Compound; Space group; Case; Functional; Remark; Result
Y2WO6; P2/c; mobile electrons; r2SCAN + SOC; The electrons are so heavy that they may hop rather than move in bands, which the calculation assumes; "thermoelectric power (TEP) at 600 K with doping of 1e+18 per cubic centimetre -808 μV/K; thermoelectric power (TEP) at 600 K with doping of 1e+19 per cubic centimetre -609 μV/K; thermoelectric power (TEP) at 600 K with doping of 1e+20 per cubic centimetre -410 μV/K; thermoelectric power (TEP) at 600 K with doping of 1e+21 per cubic centimetre -210 μV/K"
Ba2Ti4O9F2; C2/m; positive charge carriers (holes); HSE06 + SOC; The holes are so heavy that they may hop rather than move in bands, which the calculation assumes; "thermoelectric power (TEP) at 900 K with doping of 1e+18 per cubic centimetre 846 μV/K; thermoelectric power (TEP) at 900 K with doping of 1e+19 per cubic centimetre 647 μV/K; thermoelectric power (TEP) at 900 K with doping of 1e+20 per cubic centimetre 449 μV/K; thermoelectric power (TEP) at 900 K with doping of 1e+21 per cubic centimetre 248 μV/K"
AgBS2; C2/c; -; r2SCAN+rVV10; "has imaginary modes; without LO-TO splitting"; maximum zone-center phonon frequency (no LO-TO splitting) 796 cm^-1
TcP3; Pnma; positive charge carriers (holes); r2SCAN + SOC; The undoped crystal's own electrons and holes change the coefficient by 10 μV/K or more up to 10¹⁹ per cm³ at 600 K and up to 10²⁰ at 900 K, and the second set's often at heavier doping and lower temperature too. Those values, of which some even have their sign reversed, hang on the gap, and on giving electrons and holes the same relaxation time. r2SCAN usually makes a gap too narrow. HSE06 gives these bands a gap of 0.90 eV; "thermoelectric power (TEP) at 600 K with doping of 1e+18 per cubic centimetre 77 μV/K; thermoelectric power (TEP) at 600 K with doping of 1e+19 per cubic centimetre 393 μV/K; thermoelectric power (TEP) at 600 K with doping of 1e+20 per cubic centimetre 262 μV/K; thermoelectric power (TEP) at 600 K with doping of 1e+21 per cubic centimetre 112 μV/K"
AgMg2InS4; I-42m; -; r2SCAN meta-GGA; -; "1D u_rms(Ag) at 0 K 0.054 Å; 1D u_rms(Mg) at 0 K 0.061 Å; 1D u_rms(In) at 0 K 0.042 Å; 1D u_rms(S) at 0 K 0.054 Å"
BaPdO2; Cmcm; -; r2SCAN meta-GGA; -; "dNN(Pd–O) 2.04 Å; dNN(Ba–O) 2.60 Å"
TlH5P2O8; C2/c; -; r2SCAN meta-GGA; -; theoretical band-gap energy 5.8 eV
OsAl2; I4/mmm; -; r2SCAN meta-GGA; -; "average phonon frequency of the Os atoms 153 cm^-1; average phonon frequency of the Al atoms 331 cm^-1"
Zr9Ni2P4; P4/mbm; -; r2SCAN meta-GGA; -; "pressure coefficient dω/dp of the highest optical phonon 4.3 cm-1/GPa; mode gamma of the highest-energy phonon 1.78; smallest Gruneisen parameter of phonon modes at 50 cm-1 and above 0.9; modulus of volume elasticity 146 GPa"
Hg2CdTe2S; Cmc21; -; HSE06 + SOC; -; "undoped c-axis Seebeck coefficient at 300 K -717 μV/K; undoped c-axis Seebeck coefficient at 600 K -348 μV/K; undoped c-axis Seebeck coefficient at 900 K -232 μV/K"
Co2B; I4/mcm; -; r2SCAN meta-GGA; -; "1D u_rms(Co) at 298 K 0.058 Å; 1D u_rms(B) at 298 K 0.077 Å"
SrCa2S3; Immm; evaluated at temperature T = 600 K; r2SCAN meta-GGA; -; "a-axis phonon thermal conductivity κph 4.7 W m-1 K-1; κph ∥ b 4.6 W m-1 K-1; κL,c 3.7 W m-1 K-1"
zircon-type ScVO4; I41/amd; positive charge carriers (holes); r2SCAN + SOC; -; "thermoelectric power (TEP) at 600 K with doping of 1e+18 per cubic centimetre 771 μV/K; thermoelectric power (TEP) at 600 K with doping of 1e+19 per cubic centimetre 573 μV/K; thermoelectric power (TEP) at 600 K with doping of 1e+20 per cubic centimetre 376 μV/K; thermoelectric power (TEP) at 600 K with doping of 1e+21 per cubic centimetre 191 μV/K"
Ba2YMoO6; P-1; -; r2SCAN+U; -; "phonon cutoff frequency 798 cm^-1; centroid of the phonon DOS 278 cm^-1; ΘD from the first moment of the phonon DOS 534 K; largest frequency gap in the phonon band structure 83 cm^-1; zero-point vibrational energy 51.8 meV/atom; specific heat at constant volume at 298 K 0.375 J/(g K)"
K2YbMgBi2; P-4m2; at 300 K; r2SCAN+rVV10; -; "lattice thermal conductivity along the a axis within a single 100 nm grain 1.3 W m-1 K-1; grain-interior phonon thermal conductivity parallel to b at 100 nm grain size 1.3 W m-1 K-1; c-axis κph within one 100 nm crystallite 0.55 W m-1 K-1"
BaRuO4; P21/c; -; r2SCAN meta-GGA; -; "pressure coefficient dω/dp of the highest optical phonon 4.8 cm-1/GPa; mode gamma of the highest-energy phonon 0.27; smallest Gruneisen parameter of phonon modes at 50 cm-1 and above -1.7; modulus of volume elasticity 48 GPa"